DFT results

[HISS] 4H-SiC (P63mc), B on Si's site next to Mg on Si's site, on the quasi-cubic site of Si and the quasi-cubic site of Si, net spin 1 μB at charge -2 and 0 μB at charge -3, in a metastable form at charge -3 (remark: the pair isn't bound at some charges): offset ΔQ of the potential energy curve minima for charge states -2 and -3 = 0.79 amu^½ Å, max. atomic displacement, -2/-3 = 0.08 angstrom
[LAK on r2SCAN geometries] amorphous oxide with a metal composition of In:Ga:Zn = 3:2:1, Ga atom (bonded to 5 O; 3.37 Å from the defect) at interstitial H (charge -1; as H on metal; nearest metals In at 1.8 Å, In at 2.2 Å, Zn at 2.8 Å, In at 3.2 Å and Ga at 3.4 Å) (remark: such values missed their lab check; a learned potential made the glass; usually not the lowest form at this charge): ⁷¹Ga quadrupolar coupling constant C_Q = 23.1 MHz
[r2SCAN ΔSCF] monoclinic HfO2 (P21/c), In on Hf's site next to S on O's site, charge -1, on the O site with 3 Hf at 2.04 to 2.14 Å, atom: S with 1 In at 2.32 Å, 4 Hf at 2.41 to 3.10 Å and 6 O at 2.71 to 2.93 Å, part of the defect (remark: such values missed their lab check, which had only other elements): ΔEB(S 2p) relative to S_O (q = 0) = -0.03 eV, S 2p BE shift due to initial-state effects, relative to the S-on-O defect at q = 0 = 0.05 eV, final-state relaxation contribution to the S 2p BE shift (reference: S on the O sublattice at charge 0) = -0.08 eV
[rev-vdW-DF2//r2SCAN+rVV10] amorphous SiO2 with 4.1 OH per nm², etch step (*O)2Si(OH)2 + HF(g) → (*O)2SiF(OH) + H2O(g) (HF replacing OH), at a site where one Si atom starts bonded to O at 1.60, O at 1.63, O at 1.64, O at 1.64 Å, 1.45 nm² cell (remark: not checked against measurements; one patch of a glass that a learned potential made; one site of one small amorphous model; the surface is metastable, as it has a lower form): binding energy of the reactant on the surface before reaction (negative if bound) = -0.74 eV
[RPBE//rev-vdW-DF2] the reaction SiCl* + H* → HCl* + Si* on Si-terminated tetragonal MoSi2(112) precovered with 14.5 O per nm², 1.24 nm² cell (remark: the surface itself rearranges; the layer rearranges into a higher form than its reference, and a lower one may exist; the layer has a lower arrangement that the search missed; the barrier may be too high, as the path starts above the reactants' lowest state; may include a further rebuilding of the surface): reverse activation barrier from the separately adsorbed products = 2.18 eV
[PBE0-D3(BJ)/SMD//B3LYP-D4] hydrolysis of the Si–Ge bond in the SiGe cluster model Si(OH)F2-GeH3 by H2O in aqueous solution, in neat water with 3 additional explicit waters, associative route (remark: this method missed its lab check; the change with temperature is unreliable; ωB97M-V's barriers for Ge and SiGe are far above those from measured etch rates): log10 of the Eyring rate constant per bond (s⁻¹) in pure water at 80 °C = 1.5, log10 of the Eyring rate constant per bond (s⁻¹) in pure water at 160 °C = 2.1
[PBEsol on HSE06 geometries] wurtzite aluminum nitride, Re_Al center, charge -1, spin 5/2, about C3v symmetry, nucleus: Al with 4 N at 1.85 to 1.90 Å, 3.22 Å from the atom with the most spin, mean of 3 alike: e²qQ/h of ²⁷Al = -2.32 MHz, Voronoi spin population of the atom = 0.022 electrons
[r²SCAN] vacant O site near the interface of orthorhombic-phase Hf0.5Zr0.5O2(100) on amorphous Al2O3, 0.8 Å into the orthorhombic Hf0.5Zr0.5O2 from interface 1, at a site bonded to 1 Al + 1 Hf + 1 Zr, Fermi level at the VBM of orthorhombic Hf0.5Zr0.5O2, against O2 molecules (remark: one site in one model; not checked against measurements): E_form(q = +2) = -0.92 eV, E_form(q = +1) = 2.74 eV, E_form(q = 0) = 6.64 eV
[PBEsol on HSE06 geometries] sinoite (disilicon dinitride oxide), F_O-P_Si pair, charge -1, spin 1/2, about C1 symmetry, nucleus: Si with 1 O at 1.62 Å, 3 N at 1.71 to 1.74 Å and 1 P at 2.49 Å, 2.49 Å from the atom with the most spin (remark: this charge is never the stable one): Voronoi spin population of the atom = 0.088 electrons
[PBEsol + harmonic transition-state theory on rescaled r2SCAN geometries and vibrations] Mo2C (Pbcn), B migration by the interstitial mechanism, in the slowest direction, along [010] (remark: not checked against measurements; one saddle of the network is mostly a move of host atoms, with an assumed prefactor; most of the impurity would be trapped at vacancies, so a measured diffusivity would be lower): log₁₀[D(100 °C)/(m² s⁻¹)] = -44.6, log₁₀[D(400 °C)/(m² s⁻¹)] = -27.2, log₁₀[D(800 °C)/(m² s⁻¹)] = -19.2, diffusion Ea (local Arrhenius slope, 400 °C) = 2.87 eV, log₁₀ of the diffusivity prefactor in m²/s at 400 °C = -5.7
[r2SCAN+rVV10] rearranged form of fluorinated α-Al2O3(1-102), with terminal F and bridging F, after replacing 4.9 O per nm² by 2 F each, cell area 1.22 nm² (remark: a rebuilt layer, which a real surface needn't reach): mean Bader charge before the modification, lifted surface Al bonded to 3 F of the added atoms = 2.62 e, average Bader charge after modification on lifted surface Al bonded to 3 added F = 2.65 e, mean length of the intact back bonds to F before the modification (lifted surface Al bonded to 3 F of the added atoms) = 1.814 Å, mean length of the intact back bonds to F after the modification (lifted surface Al bonded to 3 F of the added atoms) = 1.892 Å
[HSE06 on r2SCAN geometries] amorphous In-Zn oxide (In:Zn = 1:2), In atom (neighbours O at 2.07, 2.08, 2.10 and 2.13 Å; nearest metal Zn at 3.12 Å; 2.37 Å from the defect) at an O vacancy with one H 2.4 Å away (charge 0; as H on metal; the missing O was bonded to 2 In and 1 Zn; the metals nearest to the vacant site are In at 1.8 Å, Zn at 1.8 Å, In at 2.4 Å, In at 3.1 Å and Zn at 3.7 Å) (remark: not checked against measurements; a learned potential made the glass; this method's Ga and In couplings were 30 to 70% too small in two measured radicals; the isotropic part lacks core polarization; this form is never the stable one in HSE06): A_iso(¹¹⁵In) = 58.8 MHz, smallest-magnitude principal value of the ¹¹⁵In hyperfine tensor = 55.1 MHz, ¹¹⁵In hyperfine coupling tensor principal component (intermediate in magnitude) = 56.0 MHz, strongest principal hyperfine coupling to the indium-115 nucleus = 65.4 MHz